First-principles data

Task: estimate the B2GP-PLYP-D3(BJ)//ωB97X-D3(BJ) result for gaseous Rh(C5Me5)⁻ (quartet, anion of: (pentamethylcyclopentadienyl)rhodium) (remark: the doublet is spin-contaminated, so the true gap may differ much).
Answer: doublet-state electronic energy with respect to the quartet state 0.37 eV

Task: estimate the LDA on r²SCAN+rVV10 geometries result for the 180° DW on (100) in o-ZrO2 (Pca21) (unflipped tetragonal pattern, in-register polar layers, under 0% (a) and +1.5% (b) strain orthogonal to the polar axis) (remark: not checked against measurements).
Answer: domain wall energy density 186.5 mJ/m² and energy barrier for collective wall migration by one step (O remains in its cation tetrahedron) 76.3 mJ/m²

Task: estimate the LDA result for P21/c Hf0.5Zr0.5O2 with 3.12% of the cations replaced by Mg, charge-balanced by O vacancies at 1.56% site concentration (epitaxially strained to the (111) plane of the polar phase at +1% biaxial strain, in its own lowest-energy orientation, single Zr16Hf15MgO63 SQS) (remark: not checked against measurements).
Answer: calculated band-gap energy (counting any defect levels) 3.66 eV

Task: estimate the rev-vdW-DF2//r²SCAN+rVV10 result for the ligand transfer F* + Al(CH3)3 → CH3* + AlF(CH3)2, which hands CH3 to a top Ga atom (originally bonded to 5 F) on GaF3(01-12) at its fivefold site (2.01 nm² cell) (remark: not checked against measurements).
Answer: ΔE (separated reactants → separated products) -0.71 eV, ΔE_rxn (separated reactants → adsorbed products, before desorption) -2.32 eV and energy change on desorption of the gaseous product 1.61 eV

Task: estimate the vdW-DF2 result for EtCOOH adsorbed on bare NiAl(110) (coverage 1.08 per nm², intact) (remark: the same calculation in r2SCAN+rVV10 missed its lab check).
Answer: adsorption energy E_ads (negative = exothermic) -0.63 eV

Task: estimate the rev-vdW-DF2 result for Al(CH3)F/RhAl(110) with mixed Al/Rh termination.
Answer: net Bader charge of the adsorbate 0.37 e, adsorbate-induced work function change, one adsorbate per 1.01 nm² -0.06 eV and highest-frequency harmonic mode of the adsorbate 3014 1/cm

Q: What does harmonic transition-state theory on RPBE//rev-vdW-DF2 give for the reaction Zr(Cp)* + H* → Zr* + CpH* on Si-terminated ZrSi2(021) (axes c < a < b) (remark: only an estimate, as no saddle converged)?
A: The log10 k_fwd (s⁻¹ per site, unit coverages) at 200 °C is -25.3, the log10 k_fwd (s⁻¹ per site, unit coverages) at 300 °C is -18.6, the log10 k_fwd (s⁻¹ per site, unit coverages) at 400 °C is -13.9 and the log10 of the site-normalized backward rate constant in s⁻¹ at unit coverages, 300 °C is 3.2.

Task: estimate the r2SCAN result for the 24 Zn atoms in a-InGaZnO4 (low density, 4.75 g/cc) (defect-free, melt-quenched sample 3) (remark: not checked against measurements; a learned potential made the glass).
Answer: mean initial-state 1s binding energy of the 22 Zn atoms bound to 4 O minus that of all Zn atoms 0.01 eV

Task: estimate the PBEsol result for the (111) twin boundary of MnP-structure NiSi doped with O on an interstitial site (1.14 nm² per solute atom) (remark: not checked against measurements; the cut leaves faces that lie above the crystal's plain ones).
Answer: free-surface minus interface segregation energy per solute atom (Rice-Wang, negative = embrittling), with the most stable site on either fracture surface -1.99 eV

Q: What does r²SCAN+rVV10 give for the reaction O-H* + AlMe2(OiPr) → O-AlMe2* + iPrOH (AlMe2(OiPr) = isopropoxodimethylaluminium) at a full inhibitor layer of bis(dimethylamino)dimethylsilane (bound by SiMe2(NMe2)2 + H* → SiC4H12N* + C2H7N; 2.1 per nm²) on amorphous SiO2 with 4.1 OH per nm² (1.45 nm² cell) (remark: not checked against measurements; one patch of a glass that a learned potential made; the slab has a lower form; the top may be a constrained point on the way into the layer)?
A: The ΔE‡ relative to the separated reactants is -0.77 eV.

Q: What does ωB97M-V//ωB97X-D3(BJ) give for gaseous Se(tBu)Cl (name: (tert-butyl)chloroselenium)?
A: The selenium 4p content of the orbital containing the added electron in the relaxed negative ion is 65 %, the chlorine 3p content of the orbital containing the added electron in the relaxed negative ion is 29 % and the root-mean-square radius of the excess electron's orbital at the optimized anion geometry is 2.0 angstrom.

Task: estimate the PBE0-D3(BJ)/SMD//B3LYP-D4 result for AlF2(H2O)–OAl(OH)2(H2O) + H2O (aqueous Al–O cleavage, Al2O3 cluster model) (model with 3 extra explicit waters, bond hydrolysis in pure water) (remark: this method missed its lab check; includes the metal's uptake of water; the metal may hold too few waters; forms with a further bridge, which can be much lower, were left out).
Answer: G_rel of the reactant complex (RC) at 25 °C, with the infinitely separated reactants set to zero -34.5 kJ mol⁻¹, Gibbs energy of the activated complex for aluminum–oxygen bond rupture minus that of the isolated reactants at 25 °C 12.8 kJ mol⁻¹ and free energy of the product complex with respect to the isolated reactants at 25 °C -14.8 kJ mol⁻¹

Q: What does ωB97M-V//ωB97X-D3(BJ) give for the electron-induced fragmentation of a free Ni(NH3) molecule into a singly charged nickel cation, neutral NH3 and 2 outgoing electrons (remark: not checked against measurements; a ground state's spin is unsure; spin-contaminated)?
A: The thermodynamic threshold (T = 0 K) is 8.21 eV.

Q: What does HSE06 on r²SCAN geometries give for the perfect dislocation of pure screw character in GaAs (F-43m, no. 216) (Burgers vector 1/2⟨110⟩, line along ⟨110⟩, core structure: glide set, reconstructed with a double period, dipole array with cores 20 Å apart) (remark: this method missed its lab check)?
A: The E_HOMO − E_VBM(bulk), with bulk E_g = 1.36 eV is 0.16 eV and the lowest empty electronic level referenced to the bulk E_v (E_g,bulk = 1.36 eV) is 1.16 eV.

Q: What does r²SCAN+rVV10//rev-vdW-DF2 give for the cleavage of chain-like *C6 into *CCCCC and *C on the Al-terminated (100) facet of RuAl (chain-C6: a chain of bare carbon atoms) (remark: the same calculation in rev-vdW-DF2 missed its lab check)?
A: The intrinsic activation energy of the surface step, from the adsorbed reactant is 1.80 eV.

Task: estimate the LDA result for boron-doped wurtzite Al0.67Sc0.33N (16.7% of cation sites) ((0001) film, in-plane biaxial strain 0%, a single quasi-random Al24Sc16B8N48 configuration) (remark: the same calculation in r2SCAN+rVV10 missed its lab check).
Answer: kt² 22.1 %